With r2SCAN+rVV10, we obtain for the etch step (*N)(*O)2SiF + HF(g) → (*O)2SiF2 + *NH (HF breaking the Si-N back bond) on amorphous Si2N2O with 1.7 NH2, 3.4 OH and 3.4 NH per nm² (at the Si that starts bonded to F at 1.59, O at 1.62, O at 1.62 and N at 1.70 Å, whose 1.70 Å bond breaks, 1.18 nm² cell) (remark: its edge-sharing tetrahedra may be unusually reactive; one patch of a glass that a learned potential made; one site of one small amorphous model; the surface is metastable, as it has a lower form) a length of the new silicon–fluorine bond in the reaction product of 1.58 Å and a length of the new nitrogen–hydrogen bond in the reaction product of 1.00 Å.

Calculations on the etch step (*O)2(*S)SiF + HF(g) + NH3(g) → (*O)2SiF2 + *SH + NH3(g) (HF breaking the Si-S back bond, with NH3 as the proton's relay; S in place of one of the site's O neighbours) on α-cristobalite SiO2(101) with 4.9 single silanols per nm² (1.63 nm² cell) with r2SCAN+rVV10 yield a length of the new silicon–fluorine bond in the reaction product of 1.57 Å and a length of the new sulfur–hydrogen bond in the reaction product of 1.34 Å.

With r2SCAN+rVV10, we obtain for the etch step (*N)2SiF2 + HF(g) + NH3(g) → (*N)SiF3 + *NH + NH3(g) (HF breaking the Si-N back bond, with NH3 as the proton's relay; once the site has reacted with 1 HF; the site also has a dative bond to *NH2) on β-Si₃N₄(0001) with a mixed termination of 6.0 NH and 6.0 F per nm² (periodic slab with a lateral area of 1.50 nm²) (remark: other bonds change too) a length of the new silicon–fluorine bond in the reaction product of 1.58 Å and a length of the new nitrogen–hydrogen bond in the reaction product of 1.02 Å.

Calculations on the etch step F(g) → F (on the site's neighbour Si), with the surface's Si-Si (the named bond) parted (the first reaction of F• near the Si-Si chain bond of (*Si)(*SiH)SiF2; once the site has reacted with 1 HF) on Si(110), with one H on each top Si atom (1.25 nm² cell) with r2SCAN+rVV10 yield a length of the new silicon–fluorine bond in the reaction product of 1.64 Å.